Computed values

rev-vdW-DF2 gives Al/Ni-terminated NiAl(110) with one Al atom 2.1 Å below the surface replaced by Hf (remark: this method missed its lab check on pure metals) a substitution energy (Hf taken from solid Hf, Al returned to solid Al) of 0.49 eV and a segregation energy (from the like site 4.2 Å deep, negative if this site is favored) of -0.25 eV.
r2SCAN-D4//ωB97X-D3(BJ) gives the gas-phase dissociative electron attachment e⁻ + ZrH(NHMe)3 → ZrH(NHMe)2 + NHMe⁻ (remark: not checked against measurements) a thermochemical threshold energy at 0 K of 3.62 eV.
scalar-relativistic r2SCAN gives an isolated pair of neutral Ni and Sr atoms (lowest electronic state found, positive if the Sr end is positive) a dipole moment (0.25 Å apart) of 7.61 D, a dipole moment (0.3 Å apart) of 4.70 D, a dipole moment (0.35 Å apart) of 4.57 D, a dipole moment (0.4 Å apart) of 3.86 D, a dipole moment (0.45 Å apart) of 2.34 D and a dipole moment (0.5 Å apart) of 1.68 D.
r²SCAN predicts that an O atom (bonded to 3 In and 1 Zn; 2.64 Å from the defect) at interstitial H (charge -1; as H on metal; nearest metals Ga at 1.6 Å, Zn at 2.0 Å, Ga at 2.6 Å, Zn at 3.1 Å and In at 3.2 Å) in low-density amorphous InGaZnO$_4$ (5.53 g/cm³) (remark: such values missed their lab check; a learned potential made the glass; usually not the lowest form at this charge) has a quadrupole coupling C_Q of ¹⁷O of 2.58 MHz and a field-gradient asymmetry η of 0.36.
RPBE ΔSCF on r2SCAN+rVV10 geometries gives a surface O atom (bonded to 3 Ru, and to Hf of the adsorbate; 0.2 Å above the adsorbate-free surface's top heavy atom) beside reacted HfCp2Me2 (split into C11H13Hf (on O) and CH3 (on Ru)) on (2×2)-O_hcp/Ru(0001) at θ_O = 0.25 (surface coverage 0.99 nm⁻²) (remark: its lab check passed, but had no case like this; other products may be lower) a core-level O 1s binding energy (from the Fermi level, calibrated to one measured line) of 530.67 eV.
r²SCAN gives oxygen vacancy in amorphous indium–gallium–zinc oxide (In:Ga:Zn atomic ratio 2:3:1) (174-atom cell, configuration 8, Fermi energy at the conduction band edge, ½O$_2$ reference) (remark: a learned potential made the glass; not checked against measurements) a formation energy at the most stable site (charge 0) of 2.58 eV.
r²SCAN predicts that polar Pca2₁ ZrO$_2$ containing Ca on 3.12% of cation sites together with compensating O-site vacancies on 1.56% of O sites ((111) epitaxial film, biaxial strain of 0%, alloy modelled by one Zr$_{31}$CaO$_{63}$ SQS, spatially uniform switching where the spacer layers turn polar and the polar layers turn into spacers) (remark: not checked against measurements) has a switching barrier of 40.4 meV per formula unit, an energy of the reversed state relative to the start, with the dopants left in place of 17.8 meV per formula unit and a spontaneous polarization (half the charge switched along c) of 47.2 μC/cm².
r²SCAN predicts that an O atom (neighbours In at 2.07 Å (which has 4 O), In at 2.13 Å (4 O), In at 2.26 Å (5 O), In at 2.29 Å (5 O); 3.95 Å from the defect) at an O vacancy (charge +2; the missing O was bonded to 4 In; nearest metals In at 2.2 Å, In at 2.3 Å, In at 2.3 Å, In at 2.7 Å and In at 3.6 Å) in a-In$_2$O$_3$ (remark: such values missed their lab check; a learned potential made the glass; includes a lasting rearrangement of the glass) has a quadrupole coupling C_Q of ¹⁷O of 2.31 MHz and a field-gradient asymmetry η of 0.82.
r2SCAN-D4//ωB97X-D3(BJ) predicts that the gas-phase dissociative electron attachment e⁻ + MoCl2(NMe2) → MoCl(NMe2)⁻ + Cl (remark: not checked against measurements; a ground state's spin is unsure) has a thermochemical threshold energy at 0 K of 3.33 eV.
scalar-relativistic r2SCAN predicts that an isolated neutral Cs–Au atom pair (lowest-energy state found, separate α and β spatial orbitals) has a net number of unpaired spins (0.9 Å apart) of 0.00, a net number of unpaired spins (1 Å apart) of 0.00, a net number of unpaired spins (1.1 Å apart) of 0.00, a net number of unpaired spins (1.2 Å apart) of 0.00, a net number of unpaired spins (1.3 Å apart) of 0.00 and a net number of unpaired spins (1.4 Å apart) of 0.00.
optB88-vdW//r2SCAN+rVV10 gives the reaction Ru(dmbd)(CO)3 → Ru(dmbd)(CO)2* + CO* (Ru(dmbd)(CO)3 = tricarbonyl(2,3-dimethylbutadiene)ruthenium) at a full inhibitor layer of acetic acid (bound by AcOH → C2H3O2* + ½ H2; 5.6 per nm²) on bare TiN(100) slab (in-plane cell area 1.78 nm²) (remark: not checked against measurements; from a constrained structure, not a true saddle; its electronic state is in doubt) an activation barrier (from the adsorbed state) of 3.35 eV.
PBEsol on HSE06 geometries predicts that B on Ga's site next to B on Ga's site in wurtzite GaN (P63mc) (charge +1, spin 1/2, about C1 symmetry, nucleus: B with 3 N at 1.52 to 1.53 Å, part of the defect, 2.92 Å from the atom with the most spin) has an isotropic ¹¹B hyperfine coupling a of 0.43 MHz, an axial ¹¹B hyperfine coupling b (A∥ = a + 2b) of 0.57 MHz, a quadrupole coupling eQVzz/h of ¹¹B of 3.34 MHz and a net spin on the atom (in its Voronoi cell) of 0.002 electrons.
ωB97M-V//ωB97X-D3(BJ) gives the gas-phase dissociation tBuNH2⁺ → NHtBu⁺ (rearranged) + H (parent molecule: tert-butylamine) (remark: not checked against measurements) a dissociation energy at 0 K of 0.64 eV.
HSE06 predicts that the (V$_{\mathrm{Zn}}$–Mg$_{\mathrm{Zn}}$) defect complex in B4 ZnO (charge -1, spin 1/2, about Cs symmetry, nucleus: O with 3 Zn at 2.00 to 2.01 Å, with the most spin) has an isotropic ¹⁷O hyperfine coupling a of -55.7 MHz, an axial ¹⁷O hyperfine coupling b (A∥ = a + 2b) of -125 MHz, a quadrupole coupling eQVzz/h of ¹⁷O of -13.1 MHz, a field-gradient asymmetry η of 0.01, a net spin on the atom (in its Voronoi cell) of 0.853 electrons and a net s spin on the atom (in its PAW sphere) of 0.013 electrons.
r2SCAN+rVV10 gives single-layer Ga$_2$S$_3$ with an α-In$_2$Se$_3$-type structure (at -2% biaxial strain, in a form that is polar, but stacked as AbBaC, on the polar form's lattice) (remark: not checked against measurements) an energy relative to the polar form of 8.20 meV per 5-atom cell.
r2SCAN+rVV10//rev-vdW-DF2 predicts that Ta$_3$P (P4$_2$/nbc) (remark: not checked against measurements) has a formation energy (from solid Ta and black phosphorus) of -0.7 eV per atom.
rev-vdW-DF2 predicts that the surface reaction cyclo[C(O)CH$_2$CH$_2$CHCHCH$_2$CH$_2$CH](ads) → cyclo[C(O)CH$_2$CHCHCHCH$_2$CH$_2$CH](ads) + H(ads) on Cu(111) (remark: not checked against measurements) has a reaction energy (each species adsorbed separately) of 0.34 eV.
transition-state theory on optB88-vdW//r2SCAN+rVV10 gives MoCl5 adsorbed on a full inhibitor layer of hexafluoroacetylacetone (enol) (bound by Hhfac → C5HO2F6* + ½ H2; 2.0 per nm²), less one molecule per cell, on pristine W(110) (in-plane cell area 1.48 nm²) (remark: not checked against measurements; with estimated vibrations) a Arrhenius activation energy of molecular desorption (400 °C) of 4.99 eV, a log10 of the rate constant of molecular desorption in s⁻¹ (250 °C) of -29.4, a log10 of the rate constant of molecular desorption in s⁻¹ (400 °C) of -18.7 and a log10 of the rate constant of molecular desorption in s⁻¹ (550 °C) of -11.9.
ωB97M-V//ωB97X-D3(BJ) predicts that dissociative electron attachment to gas-phase SnHCl$_3$ yielding SnCl$_3$⁻ + H (remark: not checked against measurements) has a thermochemical threshold energy at 0 K of -1.15 eV.
PBEsol gives a Re$_{\mathrm{Ru}}$ center in B2 RuAl (remark: not checked against measurements) a relaxation volume of 1.8 Å³, a slope of the formation energy with tensile biaxial strain in the (001) plane of -26 meV/% and a slope of the formation energy with tensile strain under uniaxial stress along [100] of -9 meV/%.
transition-state theory with Eckart tunneling on ωB97M-V//ωB97X-D3(BJ) predicts that the Cu(CH$_3$N(CH$_2$)CH$_2$CH(CH$_3$)O)(dmap) + H$_2$ product channel of the gas-phase Cu(dmap)2 + H reaction (dmap: 1-dimethylamino-2-propoxide) (remark: not checked against measurements; spin-contaminated) has a log10 of the reaction probability per collision (100 °C, high-pressure limit) of -7.5, a log10 of the reaction probability per collision (200 °C, high-pressure limit) of -6.5, a log10 of the reaction probability per collision (300 °C, high-pressure limit) of -5.8 and a log10 of the reaction probability per collision (400 °C, high-pressure limit) of -5.3.
B2GP-PLYP-D3(BJ)//ωB97X-D3(BJ) gives the gas-phase dissociative ionization e⁻ + Se(OEt)2 → Se(OEt) + OEt⁺ (rearranged) + 2 e⁻ (remark: not checked against measurements) a thermochemical threshold energy at 0 K of 8.68 eV.
PBE0-D3(BJ) gives gaseous Zr(CF3)(NMe2)3 a dipole moment of 4.82 D, a HOMO energy of -6.44 eV, a theoretical HOMO-LUMO gap of 5.99 eV, a zero-point energy of 675.4 kJ/mol, a standard entropy at 298 K of 610 J/(mol K) and a harmonic wavenumber of the strongest infrared band of 2981 cm-1.
LDA gives rutile-structured TiO$_2$ with Ti-site Hf substitution (2 in 8 f.u.) (one quasi-random supercell, fully relaxed lattice, P1 symmetry, parent rutile axes a ≤ b) (remark: the same calculation in PBEsol on the r2SCAN+rVV10 structure missed its lab check) an optical permittivity along a of 6.56, an optical permittivity along b of 6.56 and an optical permittivity along c of 7.67.
HSE06 predicts that a C dangling bond (backed by three C, a C on a Si site of the top layer) with P in place of the C near the interface of SiO2 on the polar faces of 4H-SiC (model 4) (1.1 Å deep in 4H-SiC, interface 1, Si-face (0001) 4H-SiC/SiO$_2$) (remark: one site in one model) has a net spin moment (charge state +2) of 0.00 μB, a length of the P atom's shortest bond, to C (charge state +2) of 1.726 Å and an intrinsic atomic orbital (IAO) charge of the P atom (charge state +2) of 1.36 e.
r2SCAN+rVV10 gives In-doped wurtzite GaN with In on 8.33% of cation sites ((0001) film, -2% biaxial strain, one Ga$_{44}$In$_4$N$_{48}$ SQS) a density of 6.444 g/cm³, an effective polar phonon frequency (perpendicular to c) of 573 cm-1 and an effective polar phonon frequency (along c) of 545 cm-1.
r2SCAN on r2SCAN+rVV10 geometries gives a surface Al atom (bonded to H and 3 O; 0.6 Å above the adsorbate-free surface's top heavy atom) beside reacted SiH3(NEt2) (split into C4H12NSi (on Al and O) and H (on Al)) on bare α-Al2O3(0001) (coverage 0.73 per nm²) (remark: other products may be lower) a Bader charge of Al (ground state) of 2.42 e and a Bader charge of Al (with the core hole, counting its charge) of 2.76 e.
HSE06-D3(BJ)//r2SCAN+rVV10 predicts that the reaction GeH4(g) + Cl* → H* + GeH3Cl(g) (exchange with a surface group; the two bonds swap partners) at a surface Si atom on Si(001)-(2×1):Cl at an in-plane strain of +3.0% (in-plane supercell area 2.51 nm²) (remark: not checked against measurements) has an activation barrier (from the adsorbed state) of 1.46 eV, a transition-state energy (relative to the separated reactants) of 1.29 eV, a reverse barrier (from the adsorbed products) of 1.27 eV and an overall barrier (largest rise from any state to a later one, desorption included) of 1.46 eV.
r2SCAN+rVV10 predicts that the band of the C-C stretch of CH bonded to two C (the 2nd highest in wavenumber of 3 such; one mode per cell) at the reacting site after the step OH* + aniline → NHPh* + H2O on hydroxylated m-HfO$_2$($\bar{1}$11) with 2.3 terminal and 2.3 bridging OH groups per nm² (1.3 nm² per periodic cell) (remark: such values missed their lab check in r2SCAN+rVV10; the product may have lower forms) has a harmonic wavenumber of 1367 cm-1.
scalar-relativistic PBE0 gives an isolated neutral N–W atom pair (zero of energy at infinitely separated atoms, lowest electronic state obtained) (remark: not checked against measurements; lacks spin-orbit coupling, which matters here) an interaction energy (1.4 Å apart) of -3.037 eV and an interaction energy (1.5 Å apart) of -5.096 eV.
transition-state theory on optB88-vdW//r2SCAN+rVV10 predicts that the reaction MoOCl4 → MoCl4* + O* at a full inhibitor layer of butanal (bound by butanal → C4H7O* + ½ H2; 5.9 per nm²) on pristine Mo(110) (1.54 nm² supercell, gas pressure 10 Pa) (remark: not checked against measurements; a product has no bond to the surface, and might desorb; an unconfirmed saddle; each molecule is taken to wait as the bound ion; its electronic state is in doubt; with estimated vibrations) has a log10 of the reverse rate constant in s⁻¹ (400 °C) of -1.0.
B2GP-PLYP-D3(BJ)//ωB97X-D3(BJ) gives the gas-phase dissociative ionization e⁻ + Rh(acac)(chd) → Rh(acac)⁺ + chd + 2 e⁻ (acac: acetylacetonato, chd: 1,3-cyclohexadiene) (remark: not checked against measurements) a thermochemical threshold energy at 0 K of 10.57 eV.